First-principles data

According to r2SCAN, a vanadium-on-Mn substitution in Mn$_2$YO$_6$ in P-31m (1 out of 6) has a density of states within about 0.4 eV of the Fermi energy of 0.353 states/eV per atom, a spin polarization near the Fermi level of 97.86 %, a net μ$_{spin}$ per cell of 13 Bohr magnetons and a highest spin magnetic moment among all atomic sites of 2.458 Bohr magnetons.

At the r2SCAN level, Al$_4$GaAs$_3$Sb$_2$ in I-4m2 shows an average electron effective mass of 0.17 m₀.

According to r2SCAN-L, a Fe-on-Si substitution in Cr$_3$Si in Pm-3n (dopant: Fe, 25%) has a density of states within about 0.4 eV of the Fermi energy of 0.798 states/eV per atom, a spin polarization near the Fermi level of 1.63 %, a net μ$_{spin}$ per cell of 3.154 Bohr magnetons and a highest spin magnetic moment among all atomic sites of 2.106 Bohr magnetons.

At the HSE06 level, ZnCN$_2$ in R-3m shows a calculated minimum direct energy gap of 4.707 eV.

At the PBEsol level, Cu substituting for Zn in Ba2ZnSi3 in Fmmm (1 in 4) shows a substitutional energy of -0.07 eV.

At the PBEsol level, the (100) surface plane of ordered GaP$_{0.2}$As$_{0.8}$ in I-4m2 (d$_{slab}$ = 6.0 Å) shows an EA of 4.92 eV.

At the HSE06 level, a Mg-on-Au substitution in Au$_3$K$_3$As$_2$ in R-3m (1 out of 12) shows a calculated largest energy gap near the Fermi level of 1.452 eV and a calculated energy of the lowest unoccupied state relative to the highest occupied state of 0.000 eV.

According to LDA, the (100) surface plane of SnGaPd$_2$Sr in P4/nmm (d$_{slab}$ = 4.6 Å) has a work function of 3.32 eV.

According to r2SCAN, a neutral Zr-on-Y antisite in Y2ZrO5 in C2/c (32-atom cell) has a mean radial displacement of the defect's first coordination shell (positive outward) of -0.112 Å and a maximum host-atom displacement of 0.205 Å.

At the HSEsol level, the (010) surface plane of AlIn$_2$NP$_2$ in Imm2 (d$_{slab}$ = 9.8 Å) shows an EA of 4.21 eV.

At the PBEsol level, the (110) surface plane of InBi$_3$Te$_6$ in Cmc2$_1$ (d$_{slab}$ = 9.6 Å) shows an ionization potential (IP) of 5.30 eV.

According to PET-OMAD-S (machine-learned potential), Cd$_2$Zn$_2$SSe$_2$Te in Amm2 has a B$_0$ of 54 GPa.

At the PBEsol level, NbTiHf$_2$Si$_8$ in Pm shows a density of states within about 0.4 eV of the Fermi energy of 0.363 states/eV per atom.

At the PBEsol level, Ni$_5$Mn in P-62m shows a net magnetization of 0.97 μB/atom.

According to B3LYP, ZnSrOTe in P2$_1$ has a calculated largest energy gap near the Fermi level of 3.123 eV and a calculated energy of the lowest unoccupied state relative to the highest occupied state of 3.123 eV.

According to r2SCAN, a Pb-on-Ga substitution (6-fold site) in Ga$_2$Ca$_2$O$_5$ in Ima2 (1 out of 8) has a lattice constant a of 14.53 Å, a b lattice parameter of 5.743 Å, a lattice parameter c of 5.476 Å, an average distance from the impurity site to the 6 nearest atoms of 2.244 Å and a relative change in mean atomic volume of 5.118 %.

At the HSE06 level, a neutral Hf vacancy in Hf2Zr3MoN6 in P31m (36-atom cell, from the pure elements) (remark: doubtful: it includes the strain energy of another functional's geometry) shows an E$_{form}$ of 5.40 eV.

According to HSE06+D3(BJ), a Hg-on-In substitution (next to 1 In and 3 Se) in GaIn$_2$Se$_3$ in C2/m (1 out of 12) (remark: doubtful: it includes the strain energy of another functional's geometry) has a substitutional energy of 1.64 eV.

According to optPBE-vdW, a C-on-P substitution (site 2 of 2) in Al$_7$P$_2$As$_3$Sb$_2$ in R3m (1 out of 8) (remark: doubtful: the moment doesn't fit the electron count, so bands are partly filled on this k-mesh) has a net μ$_{spin}$ per cell of 0.554 Bohr magnetons and a highest spin magnetic moment among all atomic sites of 0.041 Bohr magnetons.

According to HSE06, the (11-20) surface of Pd3Au2In2Sn in R3m (6.6 Å film) (remark: doubtful: it includes the strain energy of another functional's geometry) has a surface energy of 0.90 J/m2.

According to PBEsol, the (001) surface plane of Ni$_3$CoFe in Cmcm (d$_{slab}$ = 13.9 Å) has a density of states within about 0.2 eV of the Fermi energy of 0.978 states/eV per atom, a spin polarization near the Fermi level of -64.75 % and a highest spin magnetic moment among all atomic sites of 3.001 Bohr magnetons.

At the WC level, Sr5Ca2 in C2/c (remark: doubtful: it includes the strain energy of another functional's geometry) shows a formation energy of 0.03 eV per atom.

At the HISS level, the (100) surface plane of SnHg$_2$SiAs$_4$ in I-4 (d$_{slab}$ = 15.0 Å) shows an ionization potential (IP) of 5.16 eV.

According to B3LYP, Ta$_2$ScYO$_8$ in P2 has a calculated band gap of 6.08 eV.